Simulation summary

According to optB88-vdW, Sn$_{2}$AgCu$_{5}$Sb$_{2}$ (space group Pm) has a density of electronic states g(E) within roughly 0.4 eV on either side of the Fermi level of 0.364 states/eV per atom.
At the HSE03 level, Al$_{Pd}$ in PdTe$_{2}$ (space group P$\bar{3}$m1) (1 in 9) shows a density of electronic states g(E) within roughly 0.4 eV on either side of the Fermi level of 0.375 states/eV per atom.
At the r2SCAN level, In$_{8}$Pd$_{2}$Ce (space group C2/m) shows a density of electronic states g(E) within roughly 0.4 eV on either side of the Fermi level of 1.140 states/eV per atom.
According to r2SCAN+D3(BJ), Lu$_{Y}$ in Y$_{4}$SiSb$_{2}$ (space group I$\bar{4}$2d) (1 in 16) has a density of electronic states g(E) within roughly 0.4 eV on either side of the Fermi level of 0.765 states/eV per atom.